Calculated properties

Task: estimate the PBEsol result for InSSc2 (space group R-3m).
Answer: minimum optical phonon frequency ω_min at the Γ point (imaginary modes negative) 102.3 1/cm, ρph(300 K) in the ab plane 20.61 micro-ohm cm, c-axis electron-phonon resistivity at 300 K 35.42 micro-ohm cm, EPC constant λ 0.267 and electron MFP at 300 K 7.605 nm

Q: What does N12 give for AuLa2Si (space group Amm2)?
A: The N(E) within ~0.2 eV of EF is 1.024 states/eV per atom and the average vF is 2.075 10⁵ m/s.

Q: What does LDA give for B2InSSc4 (space group P-6m2)?
A: The N(E) within ~0.2 eV of EF is 0.764 states/eV per atom.

Q: What does PET-OMAD-S (machine-learned potential) give for Os3TiZr2 (space group P-3m1)?
A: The isotropic shear modulus μ (Hill approximation) is 96.50 GPa, the aggregate Young's modulus Y (VRH) is 251.7 GPa, the maximum phonon frequency at Γ (simulation cell) is 245.6 1/cm, the ΔH_mix relative to TiOs (Pm-3m) and ZrOs (Pm-3m) is 50.04 meV/atom, the Poisson's ratio (Hill) is 0.304 and the isotropic aggregate VP is 5.012 km/s.

Q: What does r2SCAN give for Cs3FH2 (space group Immm) (+0.75% biaxial strain in the (001) plane)?
A: The minimum optical phonon frequency ω_min at the Γ point (imaginary modes negative) is 39.09 1/cm, the mean clamped-ion dielectric constant is 2.669 and the n_avg (long-wavelength limit, mean over directions) is 1.634.

Q: What does MACE-MPA-0 (machine-learned potential) give for Cu2RhTa (space group I-4m2)?
A: The ΔHf is -0.19 eV/atom.

Task: estimate the r2SCAN+SOC result for I2KTl (space group R3m).
Answer: effective mass of electrons 0.43 m₀

Task: estimate the r2SCAN result for As3GaIn6P4 (space group R3m).
Answer: volume 26.1 A^3/atom

Task: estimate the CHGNet 0.3.0 (machine-learned potential) result for CrTi4 (space group I4/m) (-1.5% biaxial strain in the (001) plane).
Answer: minimum optical phonon frequency ω_min at the Γ point (imaginary modes negative) 95.54 1/cm

Task: estimate the r2SCAN+SOC result for Sn3Te4 (space group R-3m).
Answer: N(E) within ~0.2 eV of EF 0.499 states/eV per atom

Task: estimate the PBEsol result for Mn7Al2 (space group P-3m1) (remark: doubtful).
Answer: total magnetic moment per atom 0.26 μB/atom

Task: estimate the r2SCAN result for AlNi4Zn3 (space group I4/mmm) (remark: without LO-TO splitting).
Answer: highest-frequency Γ mode without LO–TO splitting 336 1/cm

Task: estimate the r2SCAN result for RbTlInNbTe4 (space group I222) (on the lattice of CsTlInNbTe4).
Answer: mean nearest-neighbor separation 2.965 angstrom and average nearest-neighbor distance at the 14-coordinate Rb site 4.089 angstrom

Task: estimate the PET-OMAD-S (machine-learned potential) result for Al2PdPtZr2 (space group P-6m2).
Answer: volume 16.8 A^3/atom

Task: estimate the RPA@r2SCAN result for CaNi3 (space group R-3m) (remark: doubtful: it includes the strain energy of another functional's geometry).
Answer: ΔHf 0.03 eV/atom

Task: estimate the MACE-MPA-0 (machine-learned potential) result for HfTaNbC2 (space group Imm2) (+2% biaxial strain in the (001) plane).
Answer: minimum optical phonon frequency ω_min at the Γ point (imaginary modes negative) 104.4 1/cm

Task: estimate the SevenNet-l3i5 (machine-learned potential) result for Al2CuNiRu (space group I4mm) (-1.2% uniaxial strain along [110]).
Answer: volume 12.6 A^3/atom

Q: What does r2SCAN give for GaO4V (space group Fd-3m) (remark: doubtful)?
A: The effective mass of electrons is 2.16 m₀.

Q: What does r2SCAN give for Mg3CdO4 (space group R-3m)?
A: The effective mass of electrons is 0.40 m₀.

Q: What does LDA give for GeLi2Se3 (space group Imm2) (+2% biaxial strain in the (001) plane) (remark: without LO-TO splitting)?
A: The highest-frequency Γ mode without LO–TO splitting is 384 1/cm.

Q: What does mBEEF give for Ta7Ir (space group I4/mmm)?
A: The volume is 16.7 A^3/atom.

Q: What does MS-PBEl give for AsInPd5 (space group P4/mmm)?
A: The N(E) within ~0.2 eV of EF is 0.151 states/eV per atom.

Q: What does r2SCAN give for Sc6SeSi2Te3 (space group C2)?
A: The N(E) within ~0.4 eV of EF is 0.393 states/eV per atom, the maximum phonon frequency at Γ (simulation cell) is 351.0 1/cm and the ΔH_mix relative to Sc3SiSe2 (Immm) and Sc3SiTe2 (Immm) is 12.45 meV/atom.

Task: estimate the OFR2 result for MoB (space group I41/amd).
Answer: N(E) within ~0.2 eV of EF 0.336 states/eV per atom